{"formula": "Ge", "case": "substitutional P paired with substitutional Bi, at the measured lattice, charge +1, spin 1/2, about Cs symmetry, nucleus: Ge with 4 Ge at 2.44 to 2.45 Å, 10.46 Å from the atom with the most spin, mean of 2 alike", "xc": "r2SCAN on HSE06 geometries", "remark": "this charge is never the stable one; the isotropic part lacks core polarization", "isotropic hyperfine coupling A_iso of the ⁷³Ge nucleus [MHz]": -11.3, "⁷³Ge dipolar hyperfine constant T (A∥ = a_iso + 2T) [MHz]": -0.43}
{"formula": "tetragonal GeO2", "case": "Tc at the Ge position, charge 0, spin 3/2, about D2h symmetry, nucleus: Ge with 6 O at 1.88 to 1.90 Å, 3.45 Å from the atom with the most spin, mean of 4 alike", "xc": "HSE", "remark": "the isotropic part lacks core polarization", "isotropic hyperfine coupling A_iso of the ⁷³Ge nucleus [MHz]": -2.04, "⁷³Ge dipolar hyperfine constant T (A∥ = a_iso + 2T) [MHz]": -0.13}